Simulation summary

Crystal & Symmetry & Case & Method & Formation energy [eV/atom] \\
\hline
CaZr2O5 & P21/c, #14 & - & HSE & -3.44 \\
Ta3Ru2 & C2/m, #12 & - & r²SCAN & -0.35 \\
KNaMg2H2F4 & Immm, #71 & - & r2SCAN+rVV10 & -2.48 \\
TiBe2 & P6/mmm, #191 & treated as non-magnetic & r²SCAN & -0.16 \\